First-principles data

With DFT-LDA, we obtain for Mn₃Ru₃In₂C₂ (P4mm, no. 99) (sheared by +3.6% between the [001] and [110] axes) a density of states N(E) averaged over approximately E_F ± 0.2 eV of 0.785 states/eV per atom, a spin polarisation near the Fermi level of -11.39 % and a largest atomic spin magnetic moment of 2.177 Bohr magnetons.
Calculations on Cd₂Si₂P₃I₃ (Cm, no. 8) (pressure: 2 GPa) with rev-vdW-DF2 yield a density of states N(E) averaged over approximately E_F ± 0.2 eV of 0.241 states/eV per atom.
With DFT (PBEsol), we obtain for ordered Ni₂Ge₀.₅Si₀.₅ (P6̄m2, no. 187) a density of states N(E) averaged over approximately E_F ± 0.2 eV of 0.583 states/eV per atom.
With RPBE, we obtain for ZrMoS₄ (P6̄m2, no. 187) (-0.75% uniaxial deformation along [112̄0]) (remark: doubtful) a density of states N(E) averaged over approximately E_F ± 0.2 eV of 0.164 states/eV per atom.
Calculations on ScLi₂ (I4/mmm, no. 139) (lattice parameters set to ScAg₂ values) with WC yield a density of states N(E) averaged over approximately E_F ± 0.2 eV of 0.893 states/eV per atom and a mean Fermi velocity ⟨v_F⟩ of 2.722 10⁵ m/s.
With DFT (PBE), we obtain for Ag2I3 (R-3c) (at 2 GPa) a density of states N(E) averaged over approximately E_F ± 0.2 eV of 1.035 states/eV per atom.
With DFT (PBE), we obtain for Ti₃CoPd₂Ge₃ (Amm2, no. 38) (uniaxially strained by +2% along [001], zero transverse strain) a density of states N(E) averaged over approximately E_F ± 0.2 eV of 0.790 states/eV per atom, a strain energy per atom of 4.149 meV per atom and a uniaxial stress (tension positive) of 4.291 GPa.
With DFT (PBE), we obtain for TiPtSi2 (Pmn21) (-1% biaxial strain in the (100) plane) a density of states N(E) averaged over approximately E_F ± 0.2 eV of 0.451 states/eV per atom, a strain energy per atom of 1.833 meV per atom and an average of the two in-plane principal stresses (tension taken as positive) of -1.938 GPa.
With DFT (PBE), we obtain for B2 RuAl a density of states N(E) averaged over approximately E_F ± 0.2 eV of 0.812 states/eV per atom and a mean Fermi velocity ⟨v_F⟩ of 5.455 10⁵ m/s.
With DFT (PBEsol), we obtain for CdSnPBi (R3m, no. 160) (remark: doubtful) a density of states N(E) averaged over approximately E_F ± 0.2 eV of 0.059 states/eV per atom.
With r2SCAN meta-GGA, we obtain for AuAlTe₂ (P3m1, no. 156) a density of states N(E) averaged over approximately E_F ± 0.2 eV of 0.220 states/eV per atom and a mean Fermi velocity ⟨v_F⟩ of 3.177 10⁵ m/s.
With DFT (PBEsol), we obtain for Pd2Au3Cu2Si3 (P2/m) a density of states N(E) averaged over approximately E_F ± 0.2 eV of 0.318 states/eV per atom.